Computed values

## amorphous oxide with a metal composition of In:Ga:Zn = 4:2:3, O atom (of a hydroxyl; neighbours In at 2.08 Å (which has 6 O), In at 2.20 Å (5 O); H at 0.971 Å; 0.97 Å from the defect) at interstitial H (charge +1; as a hydroxyl; nearest metals Ga at 2.4 Å, Zn at 2.5 Å, In at 2.5 Å, Zn at 2.7 Å and In at 2.7 Å)
r2SCAN with half a core hole results
remark: such values missed their lab check; a learned potential made the glass
defect-induced shift of the same atom's O K-edge onset: 2.14 eV
O K-edge NEXAFS centroid shift referenced to the same atom without the defect: 1.38 eV

## a-Si3N4 with 4.3 NH2/nm² and 4.3 NH/nm², N atom (bonded to 2 H and N, and to Si of the surface; donating an H bond to N) of intact adsorbed N2H4, θ = 0.86 nm⁻²
PBEsol ΔSCF on r2SCAN+rVV10 geometries results
remark: not checked against measurements; one small patch, and a learned potential made the glass; the surface is metastable, as it has a lower form
N 1s core-level shift with respect to N bound to 2 H and another N in gaseous N2H4: -1.11 eV

## gaseous Ge(SiH3)⁺, singlet, cation of: (silyl)germanium
ωB97X-D3(BJ) results
zero-point energy: 0.647 eV
lowest harmonic vibrational frequency: 308 cm⁻¹
ω_max (harmonic): 2284 cm⁻¹

## one Nb atom on defect-free freestanding single-layer 1T-HfS2
r2SCAN+rVV10 results
remark: not checked against measurements
energy barrier for passing through the monolayer from the landing site: 3.10 eV

## HfCl4 adsorbed on AlN(10-10) with one OH on each top Al and one H on each top N, associative (non-dissociative) adsorption at 1.08 nm⁻²
r2SCAN+rVV10 results
remark: the surface is metastable, as it has a lower form
net charge of the adsorbed species by Bader partitioning: -0.12 e
vacuum level shift ΔE_vac due to adsorption: 1.58 eV

## Ge on Ga's site in free-standing monolayer GaSe
r2SCAN+rVV10 + SOC results
remark: such values missed their lab check
trap level E_t − E_v (+/0): 1.53 eV
trap depth E_c − E_t (+/0): 1.04 eV
ε(+1/0) − E_vac: -4.53 eV
trap level E_t − E_v (0/−): 1.99 eV
trap depth E_c − E_t (0/−): 0.58 eV
ε(0/-1) − E_vac: -4.06 eV

## gas-phase dissociation CH2FCH=CH2⁻ (in loosely held pieces) → allyl + F⁻, parent molecule: 3-fluoropropene, allyl: allyl radical
ωB97M-V//ωB97X-D3(BJ) results
remark: not checked against measurements; the ion is at best metastable
E_diss at 0 K: 0.59 eV

## clean NiAl(110), surface Al atom (bonded to 6 Ni and 4 Al, and to N and Si of the adsorbate; level with the adsorbate-free surface's top heavy atom) beside reacted trisilylamine (split into H7NSi3 (on Al and Ni) and 2 × H (on Ni)), θ = 1.08 nm⁻²
r2SCAN+rVV10 results
remark: other products may be lower
shortest Al–Ni bond length: 2.44 Å
maximum Al–Ni bond length: 2.58 Å
Al-Al bond length (min): 2.85 Å
length of the longest aluminum–aluminum bond: 2.97 Å
d(Al–N_ads): 2.10 Å
d(Al–Si_ads): 2.58 Å

## zinc-blende BP, sulfur dopant on a phosphorus site (S_P), charge +1, defect conc. 1E20 cm-3, w/o free-carrier scattering
r2SCAN + T-matrix and Boltzmann transport results
remark: this method missed its lab check on dopants that give free carriers
average inverse relaxation time for phonon-defect scattering at 1.5 THz: 0.0021 ns⁻¹
average inverse relaxation time for phonon-defect scattering at 2 THz: 0.0066 ns⁻¹
average inverse relaxation time for phonon-defect scattering at 3 THz: 0.034 ns⁻¹
average inverse relaxation time for phonon-defect scattering at 4 THz: 0.11 ns⁻¹
average inverse relaxation time for phonon-defect scattering at 6 THz: 0.65 ns⁻¹
average inverse relaxation time for phonon-defect scattering at 8 THz: 3.3 ns⁻¹

## Ru(0001) clean surface, reaction C5H5* → C5H4* + H* (ligand's decomposition on a metal; following CpH → C5H5* + H), 1.01 nm² slab cell
rev-vdW-DF2//r2SCAN+rVV10 results
remark: not checked against measurements
energy of reaction: 0.34 eV

## Br–Pd pair (neutral atoms, isolated), lowest electronic state identified
scalar-relativistic r2SCAN results
HOMO energy at 0.7 Å: -2.88 eV
HOMO energy at 0.8 Å: -3.92 eV
HOMO energy at 0.9 Å: -5.56 eV
HOMO energy at 1 Å: -5.97 eV
HOMO energy at 1.1 Å: -5.80 eV
HOMO energy at 1.2 Å: -5.69 eV

## V_O in an Mo(110)/a-SiO2/Mo(110) stack with 1.8 extra O atoms per nm², 1.6 Å from the terminating plane of the electrode at interface 2, local bonding 3 Mo + 1 Si, density per area 8.9×10¹³ cm⁻²
HSE06 results
remark: one site in one model; only metastable here; includes a wider rearrangement of the stack; not checked against measurements
formation energy at the metal gate Fermi level, chemical potential from O2 molecules: 4.24 eV
energy to transfer this site's O into an inner interstitial site of the electrode (negative if energetically favourable): 3.62 eV

## CoSi (#198), silver dopant on a cobalt site (Ag_Co)
RPBE results
remark: not checked against measurements
formation energy above that of the most favorable Ag site, at the Co-rich extreme where the formation energy of a native defect falls to zero: 1.77 eV
formation energy above that of the most favorable Ag site, at the Si-rich extreme where the formation energy of a native defect falls to zero: 0.00 eV
defect formation energy relative to the lowest-energy Ag site, with chemical potentials halfway between their extremes: 0.05 eV

## reaction Al(CH3CH(CH2)CH3)2(CH3O)* → Al(CH3CH(CH2)CH3)2* + CH3O* on Al-terminated Al3Ta(110)
RPBE//rev-vdW-DF2 results
remark: this method puts whole depositions too far uphill; a bond is so stretched that an adsorbate may be little more than its pieces
surface reaction energy ΔE, each adsorbate in its own cell: 0.54 eV

## polar orthorhombic (Pca21) Hf0.5Zr0.5O2 with Mo on 12.5% of the cation sites and compensating vacancies on 6.25% of the cation sites, stress-free, one quasi-random Zr14Hf12Mo4O64 cell
LDA results
orientationally averaged static dielectric constant, clamped cell: 26.4
clamped static relative permittivity along a (long axis): 23.3
ε_22(0), electronic plus ionic, at fixed strain: 26.8
static dielectric constant along the polar c axis at fixed strain: 29.1

## initially bare TiN(100), then modified (N replaced by O: 8.4 per nm²), recoil ejection of Ti from the surface, kick along the outward normal to the Ti atom, which has 2 Ti-N and 3 Ti-O bonds to the surface and lies 0.36 Å below the highest atom, 0.71 nm² cell at 0 K, one trajectory after a recoil of 6.922 eV
r2SCAN molecular dynamics results
restoring force on the titanium atom at t = 111.95 fs: 0.56 eV/Å
restoring force on the titanium atom at t = 142.83 fs: 0.24 eV/Å